First-principles data

compound & symmetry & theory & inverse screening length [Å⁻¹] \\
\hline
Ga$_{2}$Al$_{4}$O$_{9}$ & P3c1 & a fit to the RPA's screening (on r²SCAN's bands) & 1.49 \\
CsNdS$_{2}$ & R-3m & a fit to the RPA's screening (on r²SCAN's bands) & 1.22 \\